Calculated properties

Formula, Space group, System, Method, Directionally averaged hole effective mass (harmonic mean) [m0]
tetragonal Ga4P2AsSb, I-4, -0.8% biaxial strain in the (110) plane, DFT (PBE), 0.140